| crystal | symmetry | case | method | ¹⁴N nuclear quadrupole coupling constant [MHz] | local spin population from Voronoi analysis [electrons] |
|---|---|---|---|---|---|
| wurtzite AlN | - | complex of a substitutional scandium impurity at the aluminum site and a vacancy on the aluminum sublattice, charge -2, spin 1/2, about C1 symmetry, nucleus: N with 4 Al at 1.88 to 1.90 Å, 2.89 Å from the atom with the most spin | r2SCAN on HSE06 geometries | 0.05 | 0.034 |
| BN | F-43m | Si on B's site next to a vacancy of B, charge -1, spin 1/2, about Cs symmetry, nucleus: N with 4 B at 1.56 to 1.58 Å, 2.43 Å from the atom with the most spin, mean of 2 alike | r2SCAN on HSE06 geometries | 0.13 | 0.044 |